DFT results

r²SCAN predicts that Ni6IrZn3Ga2 (P1) has a bulk modulus of 190 GPa.
r²SCAN gives LiLuMg₆ (P-43m) a bulk modulus of 36 GPa.
r²SCAN predicts that BaReO₃ (Pm-3m) has a bulk modulus of 194 GPa.
r²SCAN predicts that SrCa₂Ru₂Al₂B (P4/mmm) has a bulk modulus of 48 GPa.